aluminium orthovanadate (AlVO4) [P2/c], germanium on the aluminum site (Ge_Al), 1 out of 4
functional: hybrid DFT (HSE06)
lattice constant a: 4.360 Å
lattice constant b: 5.388 Å
lattice constant c: 4.674 Å
mean distance from the doped site to its 6 nearest neighbours: 1.905 Å
change in volume per atom: 1.500 %

Pd8In2Bi [P4/mmm], neutral In interstitial, 33-atom cell, from the pure elements
functional: AM05
remark: doubtful: it includes the strain energy of another functional's geometry
defect formation energy: -0.38 eV